Computed values

Crystal, Symmetry, System, Theory, Result
MgMnZn2Cl8, -, "Al_Zn in a sheet, 1 in every 6 substituted", PBE, lattice parameter a 7.316 Å; length of lattice vector b 12.65 Å; thickness excluding van der Waals radii 2.860 Å; ⟨d⟩ from the doped site to its 6 NNs 2.365 Å; relative change in area per atom 0.523 %
WP, #187, -, PBE, lattice parameter a 3.244 Å; c-axis length 3.215 Å
ZnGeBr6, #146, -, PBE+D3(BJ), lattice parameter a 6.440 Å; c-axis length 18.46 Å; density 4.638 g/cc; mean nearest-neighbour (NN) spacing 2.525 Å; mean layer spacing 6.154 Å
GeSb2Te4, #160, "Pb_Sb (site 1 of 2), 1 in every 8 substituted", rev-vdW-DF2, lattice parameter a 4.268 Å; c-axis length 41.55 Å; ⟨d⟩ from the doped site to its 6 NNs 3.186 Å; per-atom volume change ΔV/V_0 0.171 %